[r2SCAN] BaPtAs₂O₅ (Pnma): V/N = 18 Å3/atom
[r2SCAN+rVV10] TiMnAuP (titanium manganese gold phosphide) (Amm2): V/N = 16 Å3/atom
[r2SCAN+rVV10] Mo₃As₅ (molybdenum arsenide) (C2/m): V/N = 18 Å3/atom
[r2SCAN+rVV10] Zn₃NiTe₅ (zinc nickel telluride) (Cmcm): V/N = 28 Å3/atom
[r2SCAN+rVV10] IrPtSnSiSb (P2₁): V/N = 19 Å3/atom
[r2SCAN+rVV10] TiAlAs₂ (titanium aluminum arsenide) (P6₃/mmc): V/N = 18 Å3/atom
[r2SCAN+rVV10] Cs₄ON₁₀ (C2): V/N = 21 Å3/atom
[r2SCAN] Ti-Cu-Au compound TiCu₂Au (Pmmn): V/N = 14 Å3/atom
[r2SCAN+U+rVV10] CrNbO5 (P1): V/N = 12 Å3/atom
[r2SCAN] GaSi₃N₅ (P6₃/m): V/N = 11 Å3/atom
[r2SCAN+rVV10] BiSc₂O₅ (bismuth scandium oxide) (Pc): V/N = 13 Å3/atom
[r2SCAN] Y4RuCd (F-43m): V/N = 26 Å3/atom